* Si dangling bond (backed by three O) near the interface of SiO2 on Si(001) under 1.5% biaxial tension, 3.6 Å into the amorphous SiO$_{2}$ from interface 2, E$_{F}$ at the VBM of Si, vs. H$_{2}$ molecules: HISS (remark: one site in one model; not checked against measurements) formation energy of the charge state +1 defect from the hydrogen-passivated site 1.86 eV, formation energy of the charge state 0 defect from the hydrogen-passivated site 2.03 eV, formation energy of the charge state -1 defect from the hydrogen-passivated site 4.19 eV